When Au2AgCuBa4O8 (#139) (P = 10 GPa) is calculated with vdW-DF (remark: doubtful: the average over energy may be far from the value at the Fermi level itself, and can even change the other way), the density of electronic states g(E) within roughly 0.4 eV on either side of the Fermi level is 0.594 states/eV per atom.